{"formula": "Cs2HF(11-20) surface", "sg": "R-3m", "case": "8.8 Å thick film", "xc": "PBE", "E_vac − E_CBM [eV]": 0.78}
{"formula": "In2Sc2YN5(010) surface", "sg": "Imm2", "case": "6.9 Å thick film", "xc": "PBEsol0", "E_vac − E_CBM [eV]": 2.33}
{"formula": "akimotoite (MgSiO3)", "sg": "R-3", "case": "(0001) surface, 9.1 Å film", "xc": "revTPSS", "E_vac − E_CBM [eV]": 0.80}
{"formula": "InTe", "case": "two-dimensional crystal", "xc": "PBE+D3(BJ)", "E_vac − E_CBM [eV]": 3.77}
{"formula": "AlInO3(100) surface", "sg": "C2/m", "case": "18.9 Å thick film", "xc": "PBEsol", "E_vac − E_CBM [eV]": 4.14}
{"formula": "Al2BAs3(11-20) surface", "sg": "P3m1", "case": "7.6 Å thick film", "xc": "HSE06@PBE", "E_vac − E_CBM [eV]": 4.08}
{"formula": "Ti4N4Cl3Br", "sg": "Fmm2", "case": "two-dimensional crystal, thickness 1 layer", "xc": "r2SCAN+D3(BJ)-ATM", "remark": "doubtful", "E_vac − E_CBM [eV]": 5.90}
{"formula": "AlBN2(010) surface", "sg": "Cm", "case": "5.3 Å thick film", "xc": "PBE", "E_vac − E_CBM [eV]": 3.13}
{"formula": "TiZrO4(001) surface", "sg": "P2/c", "case": "5.2 Å thick film", "xc": "LDA", "E_vac − E_CBM [eV]": 3.68}
{"formula": "LiSiNO(100) surface", "sg": "Pca21", "case": "10.5 Å thick film", "xc": "PBEsol", "E_vac − E_CBM [eV]": 2.49}
{"formula": "GaN", "case": "(110) surface slab, approximately 11 Å thick, with B on the outermost Ga sites", "xc": "PBEsol", "E_vac − E_CBM [eV]": 4.94}
{"formula": "Sn2CGe(11-20) surface", "sg": "R3m", "case": "7.8 Å thick film", "xc": "PBE", "E_vac − E_CBM [eV]": 4.05}
{"formula": "AlNa3GeSe(010) surface", "sg": "Ima2", "case": "20.6 Å thick film", "xc": "HSE06@PBE", "E_vac − E_CBM [eV]": 1.91}
{"formula": "melilite-type La2Si3N4O3(100) surface", "case": "3.9 Å thick film", "xc": "HSE03", "E_vac − E_CBM [eV]": 1.64}
{"formula": "Si(001) surface", "sg": "C2/m", "case": "slab thickness 4.7 Å, H-passivated", "xc": "HSE06", "E_vac − E_CBM [eV]": 3.08}
{"formula": "Tl3Br2I(11-20) surface", "sg": "P-6m2", "case": "6.8 Å thick film", "xc": "PBEsol", "E_vac − E_CBM [eV]": 3.16}
{"formula": "SnGeS2Se2", "sg": "P2/m", "case": "two-dimensional crystal, thickness of 3 layers", "xc": "r2SCAN+D3(BJ)", "E_vac − E_CBM [eV]": 5.60}
{"formula": "Sn2GeSe6", "sg": "P-31m", "case": "two-dimensional crystal, thickness of 2 layers", "xc": "r2SCAN", "E_vac − E_CBM [eV]": 5.50}
{"formula": "Sb2S3", "sg": "C2/m", "case": "two-dimensional crystal, thickness of 3 layers", "xc": "HSE06@PBE", "E_vac − E_CBM [eV]": 4.67}
{"formula": "InP(110) surface", "case": "4.2 Å thick film", "observed": "electron affinity = 4.38 eV (single crystal, (110) face, photoelectric threshold minus gap)", "xc": "PBE", "E_vac − E_CBM [eV]": 3.57}
{"formula": "Ga3AlAs4(010) surface", "sg": "Cm", "case": "7.9 Å thick film", "xc": "PBEsol", "E_vac − E_CBM [eV]": 3.76}
{"formula": "AlSc2N3(001) surface", "sg": "Immm", "case": "18.3 Å thick film", "xc": "PBE", "E_vac − E_CBM [eV]": 2.68}
{"formula": "Mo2S3Se", "sg": "Pm", "case": "two-dimensional crystal, thickness 1 layer", "xc": "LDA", "remark": "doubtful", "E_vac − E_CBM [eV]": 4.63}
{"formula": "GeSiO4", "sg": "P-421m", "case": "(001) surface, 5.6 Å film", "xc": "r2SCAN", "E_vac − E_CBM [eV]": 4.96}